Simulation summary

PET-MAD-S 1.6 (machine-learned potential) run on bcc Mo, -1.5% uniaxial strain along [001] finished: energy relative to the unstrained cell = 2.907 meV/atom, uniaxial stress, positive in tension = -3.943 GPa
GFN1-xTB (tight binding) run on zinc-blende Si0.5Ge0.5, +2.25% uniaxial strain along [110], other dimensions held finished: energy relative to the unstrained cell = 4.586 meV/atom, uniaxial stress, positive in tension = 2.784 GPa
r²SCAN+D3(BJ) run on TeSe2 (#166), +1% uniaxial strain along [1-100] finished: energy relative to the unstrained cell = 0.579 meV/atom, uniaxial stress, positive in tension = 0.700 GPa
PBEsol run on high-temperature Ru2Ge3, +3% biaxial strain in the (001) plane finished: energy relative to the unstrained cell = 26.89 meV/atom, mean in-plane stress, positive in tension = 9.184 GPa
PET-MAD-S 1.6 (machine-learned potential) run on BeCd3S2Se2 (R3m), +1% biaxial strain in the (10-10) plane, other dimensions held finished: energy relative to the unstrained cell = 2.056 meV/atom, mean in-plane stress, positive in tension = 1.340 GPa
rigid-ion Morse (force field) run on Li2O (#62), +2.4% biaxial strain in the (001) plane finished: energy relative to the unstrained cell = 3.585 meV/atom, mean in-plane stress, positive in tension = 2.877 GPa
r2SCAN run on BeH2 (#122), -1.2% uniaxial strain along [100] finished: energy relative to the unstrained cell = 0.307 meV/atom, uniaxial stress, positive in tension = -0.703 GPa
PBEsol run on Sb2O5 (Fdd2), -1% biaxial strain in the (001) plane finished: energy relative to the unstrained cell = 0.814 meV/atom, mean in-plane stress, positive in tension = -0.897 GPa
PET-OMat-S (machine-learned potential) run on Ti2VSi3 (Amm2), +1.6% biaxial strain in the (100) plane finished: energy relative to the unstrained cell = 3.490 meV/atom, mean in-plane stress, positive in tension = 2.460 GPa
PBEsol run on NaBO2 (#36), +3% uniaxial strain along [010] finished: energy relative to the unstrained cell = 2.081 meV/atom, uniaxial stress, positive in tension = 1.810 GPa
MACE-MPA-0 (machine-learned potential) run on Zn2SiO4 (I-42m), +0.5% uniaxial strain along [001] finished: energy relative to the unstrained cell = 0.055 meV/atom, uniaxial stress, positive in tension = 0.272 GPa
PET-MAD-S 1.6 (machine-learned potential) run on ScPt2Zn3 (P6/mmm), +0.5% biaxial strain in the (0001) plane finished: energy relative to the unstrained cell = 0.488 meV/atom, mean in-plane stress, positive in tension = 0.960 GPa
PBEsol run on wurtzite ZnTe, +3.6% shear strain between [11-20] and [0001] finished: energy relative to the unstrained cell = 2.200 meV/atom, shear stress = 0.694 GPa
r2SCAN run on MgSe (#136), +2.25% shear strain between [001] and [110] finished: energy relative to the unstrained cell = 0.639 meV/atom, shear stress = 0.336 GPa
PBEsol run on Rb3NbSeTe3 (#160), +2.4% biaxial strain in the (0001) plane finished: energy relative to the unstrained cell = 2.630 meV/atom, mean in-plane stress, positive in tension = 0.426 GPa
vdW-DF3-opt2 run on BiO2 (C2/c), -2.4% uniaxial strain along [100], other dimensions held finished: energy relative to the unstrained cell = 5.388 meV/atom, uniaxial stress, positive in tension = -4.726 GPa
r2SCAN run on ordered CsPbICl1.5Br0.5 (#38), +3.6% shear strain between [100] and [001] finished: energy relative to the unstrained cell = 0.792 meV/atom, shear stress = 0.179 GPa
GFN1-xTB (tight binding) run on Ti (#191), -2.4% uniaxial strain along [1-100] finished: energy relative to the unstrained cell = 4.937 meV/atom, uniaxial stress, positive in tension = -4.232 GPa
SOGGA run on Hg2GeSiAs4 (I-4), -1% uniaxial strain along [001] finished: energy relative to the unstrained cell = 0.383 meV/atom, uniaxial stress, positive in tension = -0.471 GPa
LDA run on Na3HF2 (#71), -0.8% uniaxial strain along [001] finished: energy relative to the unstrained cell = 0.251 meV/atom, uniaxial stress, positive in tension = -0.580 GPa
r²SCAN+D3(BJ) run on Y2Sc3In2N7 (R3m), -4.5% biaxial strain in the (0001) plane finished: energy relative to the unstrained cell = 76.76 meV/atom, mean in-plane stress, positive in tension = -23.37 GPa
r2SCAN run on AlAsO4 (P3121), +1.5% biaxial strain in the (0001) plane finished: energy relative to the unstrained cell = 1.276 meV/atom, mean in-plane stress, positive in tension = 0.969 GPa
PBEsol run on Li2GeSe2Te (#44), +3% biaxial strain in the (001) plane finished: energy relative to the unstrained cell = 5.177 meV/atom, mean in-plane stress, positive in tension = 1.081 GPa
MACE-MPA-0+D3(BJ) (machine-learned potential) run on CsLaTe2 (R3m), +1.2% uniaxial strain along [11-20] finished: energy relative to the unstrained cell = 0.690 meV/atom, uniaxial stress, positive in tension = 0.434 GPa
r2SCAN run on In2AlP2As (#156), +1% biaxial strain in the (0001) plane finished: energy relative to the unstrained cell = 2.298 meV/atom, mean in-plane stress, positive in tension = 1.490 GPa
r²SCAN-L run on ordered Ga0.5Al0.5BN2 (#6), +1.5% biaxial strain in the (010) plane finished: energy relative to the unstrained cell = 7.644 meV/atom, mean in-plane stress, positive in tension = 9.624 GPa
r2SCAN run on rhombohedral perovskite KNbO3, +1.5% uniaxial strain along [1-100] finished: energy relative to the unstrained cell = 1.039 meV/atom, uniaxial stress, positive in tension = 1.679 GPa
PBEsol run on hexagonal WSi2 (P6222), -1% biaxial strain in the (10-10) plane finished: energy relative to the unstrained cell = 4.544 meV/atom, mean in-plane stress, positive in tension = -5.553 GPa
r2SCAN run on rutile SnO2, -2.4% biaxial strain in the (100) plane finished: energy relative to the unstrained cell = 12.65 meV/atom, mean in-plane stress, positive in tension = -6.963 GPa
PBEsol run on Sn3Ge8Si (#156), +4.5% shear strain between [11-20] and [0001] finished: energy relative to the unstrained cell = 4.807 meV/atom, shear stress = 1.329 GPa
LDA run on zincblende MgTe, -3.6% uniaxial strain along [001] finished: energy relative to the unstrained cell = 2.475 meV/atom, uniaxial stress, positive in tension = -0.631 GPa
r²SCAN+SOC run on ordered Sn0.5Ge2.5N4 (#216), -0.8% biaxial strain in the (001) plane finished: energy relative to the unstrained cell = 1.501 meV/atom, mean in-plane stress, positive in tension = -2.903 GPa